{"compound": "Pd at the Σ7 (321)[-111] symmetric tilt grain boundary in fcc Cu", "system": "one solute atom per 0.96 nm²", "method": "GGA-PBEsol", "remark": "the same calculation in r2SCAN missed its lab check", "segregation energy from a substitutional site in bulk Cu (negative if bound) (most stable site) [eV]": -0.30}